DFT results

Q: What does PET-OMat-S (machine-learned potential) give for RhPdIn2 (Fm-3m) (remark: without LO-TO splitting)?
A: The top zone-centre optical mode is 146 1/cm.

Q: What does r²SCAN+D3(BJ) give for S2As2O9 (P2_1/c) (at a pressure of 0.5 GPa) (remark: without LO-TO splitting)?
A: The top zone-centre optical mode is 1311 1/cm.